formula; space group; system; method; remark; result
H atom transfer from adsorbed CH3NH2 to the Si-terminated (112) surface of tetragonal WSi2, leaving CH2NH2*; -; -; r²SCAN+rVV10//rev-vdW-DF2; the same calculation in rev-vdW-DF2 missed its lab check; "activation barrier from the adsorbed reactant 1.84 eV; energy of the transition state relative to the gas-phase reactant 0.39 eV"
chlorinated (-111)-oriented slab of monoclinic HfO2 with 9.2 × 10¹⁴ chlorine atoms per cm²; -; ligand transfer Cl* + Sn(acac)2 → acac* + SnCl(acac), which hands acac to a top Hf atom (originally bonded to 4 O and 3 Cl), surface unit cell of 1.31 nm²; r²SCAN+rVV10; "not checked against measurements; includes the strain of a crowded layer"; adsorption energy before reaction (negative if bound) -0.69 eV
amorphous Ta2O5 with 4.7 OH per nm²; -; "MoO2Cl2 adsorbed on a full inhibitor layer of trimethoxy(propyl)silane (bound by Si(nPr)(OMe)3 + H* → SiC5H13O2* + CH4O; 1.6 per nm²), 1.27 nm² cell"; transition-state theory on optB88-vdW//r²SCAN+rVV10; "not checked against measurements; one patch of a glass that a learned potential made; the slab has a lower form; with estimated vibrations"; "Arrhenius activation energy of molecular desorption (400 °C) 0.94 eV; log10 of the rate constant of molecular desorption in s⁻¹ (250 °C) 8.8; log10 of the rate constant of molecular desorption in s⁻¹ (400 °C) 10.8; log10 of the rate constant of molecular desorption in s⁻¹ (550 °C) 12.1"
amorphous ternary oxide containing indium and gallium in a mole ratio of 3 to 1; -; "In atom (with a share of the trapped electrons; neighbours O at 2.12, 2.13, 2.14 and 2.34 Å; nearest metal In at 3.00 Å; 1.79 Å from the defect) at an O vacancy (charge 0; the missing O was bonded to 3 In; nearest metals In at 1.8 Å, In at 2.2 Å, In at 2.3 Å, In at 2.8 Å and Ga at 3.8 Å)"; LAK ΔSCF on r²SCAN geometries; "not checked against measurements; a learned potential made the glass"; core-level In 3d binding-energy shift (relative to its element's mean in the defect-free film) -0.25 eV
the gas-phase ion-pair formation e⁻ + IrO → Ir⁺ + O⁻ + e⁻; -; -; PBE0-D3(BJ)//ωB97X-D3(BJ); "not checked against measurements; a ground state's spin is unsure"; thermochemical threshold energy at 0 K 12.06 eV
Mo substituting for Si at the coincidence interface of tetragonal MoSi2(110) with TiN(001); -; antisite areal density 1/1.06 nm⁻², 6:12 coincidence-site supercell, twisted by 1.7°, with 2.7% and -3.8% strain on TiN; DFT-PBEsol; "the same calculation in r2SCAN missed its lab check; an idealized interface, with no sites tried inside the TiN"; Rice-Wang change in the work of separation per antisite atom (negative if embrittling) (antisite atom on the TiN fracture surface) 6.38 eV
β-Si3N4(0001) surface terminated with 6.0 OH nm⁻² and 6.0 NH nm⁻²; -; reaction O-H* + Ru(dmpd)2 → O-Ru(dmpd)* + Hdmpd (Ru(dmpd)2 = bis(2,4-dimethylpentadienyl)ruthenium), 1.50 nm² slab cell, gas phase at 10 Pa; transition-state theory on rev-vdW-DF2//r²SCAN+rVV10; "this method missed its lab check on sticking probabilities; a lower path may exist; the saddle may be that of another motion; the slab has a lower form"; "log10 of the net rate per site in s⁻¹, ignoring competing reactions (150 °C) -5.5; log10 of the net rate per site in s⁻¹, ignoring competing reactions (250 °C) -4.1; log10 of the net rate per site in s⁻¹, ignoring competing reactions (350 °C) -3.5; log10 of the net rate per site in s⁻¹, ignoring competing reactions (450 °C) -3.1"
initially bare Si(100), with buckled dimers (p(2×2)), then modified (added H: 10.2 per nm²); -; recoil ejection of SiH2 from the surface, kick along the outward normal to the group SiH2 as a whole, which has 2 Si-Si bonds to the surface and whose Si lies 1.27 Å below the highest atom, 1.18 nm² cell at 0 K; r²SCAN+rVV10 on r²SCAN geometries; the same calculation in r2SCAN missed its lab check on differences between elements' cohesive energies; frozen-atom removal energy (to take neutral SiH2 far away with every atom frozen) 5.30 eV
oxygen vacancy in amorphous indium–gallium–zinc oxide (In:Ga:Zn atomic ratio 1:1:2); -; number of atoms: 162, sample index: 1, Fermi level: CBM, reference: ½O2; HISS; "a learned potential made the glass; not checked against measurements; corrected for the glass's own relaxation"; lowest formation energy plus long-range migration barrier (charge +2) 4.96 eV
hafnium zirconate (HfZrO4); Pc; hydrogen interstitial, total magnetic moment 0 μB for q = +1 and 1 μB for q = 0; HISS; "one charge is never the lowest (negative U); such values missed their lab check"; vertical photoionization energy (electron release from charge 0) 1.71 eV
TiSi2; Cmcm; O migration by the interstitial mechanism, at the highest saddle for diffusion along [001], O next to 3 Si and 1 Ti; DFT (r2SCAN); -; "Bader charge of O -1.75 e; Bader volume of O 10.3 Å³"
amorphous InGaZnO4 of low density (5.53 g/cm³); -; "In atom (neighbours O at 2.05, 2.06, 2.08 and 2.09 Å; nearest metal In at 3.21 Å; 2.26 Å from the defect) at an O vacancy (charge +1; the missing O was bonded to 1 In, 1 Ga and 1 Zn; nearest metals Ga at 1.7 Å, Zn at 1.9 Å, In at 2.3 Å, Ga at 2.8 Å and Ga at 3.3 Å)"; LAK on r²SCAN geometries; "not checked against measurements; a learned potential made the glass; the isotropic part lacks core polarization; this form is never the stable one in HSE06"; "isotropic ¹¹⁵In hyperfine coupling 112 MHz; principal ¹¹⁵In hyperfine value (smallest in size) 104 MHz; principal ¹¹⁵In hyperfine value (middle in size) 105 MHz; principal ¹¹⁵In hyperfine value (largest in size) 128 MHz"